Simulation summary

- TbCoGa5 [P4/mmm]: r²SCAN permittivity at 633 nm (ε1) 8.2, permittivity at 633 nm (ε2) 23
- Ti3RhIr2Ga3 [P-62m]: r²SCAN permittivity at 633 nm (ε1) 13, permittivity at 633 nm (ε2) 34